When the reaction H* + H* → H2(g) (recombinative desorption) at neighbouring atoms of two dimers in one row (Si-H and Si-H) on otherwise clean Si0.5Ge0.5(001)-2×1, strained to the lattice of Si (−2.0%) (2.36 nm² cell) is calculated with HSE06-D3(BJ)//r2SCAN+rVV10 (remark: r2SCAN+rVV10 missed its lab check on barriers; a higher saddle may lie on the way; its electronic state is in doubt; one random arrangement of the alloy), the activation energy is 2.77 eV and the backward barrier from the adsorbed products is 0.98 eV.
When the reaction O-H* + SiH2I2 → O-SiH2I* + HI (first ligand exchange) on OH-terminated amorphous SiO₂ (4.1 OH/nm²) (cell cross-section 1.45 nm² parallel to the surface) is calculated with ωB97M-V//r2SCAN+rVV10 with a CCSD(T) cluster correction (remark: r2SCAN+rVV10 missed its lab check on barriers; one patch of a glass that a learned potential made), the activation energy from the adsorbed state is 1.05 eV, the saddle-point energy relative to the separated reactants is 0.32 eV, the backward barrier from the adsorbed products is 1.00 eV and the energetic span of the reaction path, desorption included (largest rise from any state to a later one) is 1.05 eV.
We ran r2SCAN+rVV10 on the reaction GeH3C4H9(g) → GeH2C4H9* + H* (dissociative adsorption) at the two atoms of one dimer (bare Si and bare Si) on chlorine-passivated (2×1) reconstruction of the silicon (001) surface, outside the reaction site (cell cross-section 2.36 nm² parallel to the surface) (remark: this method missed its lab check on barriers) and found that its activation energy from the adsorbed state is 0.31 eV, its saddle-point energy relative to the separated reactants is -0.76 eV, its reverse barrier is 1.66 eV and its overall energy barrier (largest rise from any state to a later one) is 0.31 eV.
We ran rev-vdW-DF2//r2SCAN+rVV10 on the reaction RuCp2 → C10H9Ru* + H* (dissociative adsorption) on Ru(0001), with a quarter layer of O in hcp hollows (2×2) (1.01 nm² cell) (remark: r2SCAN+rVV10 missed its lab check on barriers) and found that its activation energy from the adsorbed state is 0.34 eV, its saddle-point energy relative to the separated reactants is -0.51 eV, its reverse barrier is 0.12 eV and its overall energy barrier (largest rise from any state to a later one) is 0.34 eV.